First-principles data

We ran RPBE ΔSCF on r2SCAN+rVV10 geometries on a surface Si atom (bonded to 4 Ni and Si, and to O of the adsorbate; level with the adsorbate-free surface's top heavy atom) beside intact adsorbed Cr(CO)6 on clean (010) face of orthorhombic NiSi (Pnma, shortest axis b) (surface coverage 0.89 nm⁻²) (remark: its lab check passed, but had no case like this; the thin slab distorts; the surface is metastable, as it has a lower form; at best metastable, as a reacted form is lower) and found that its core-level Si 2p3/2 binding energy (from the Fermi level, calibrated to one measured line) is 99.83 eV and its core-level Si 2p3/2 binding-energy shift (relative to the substrate's own line) is 0.15 eV.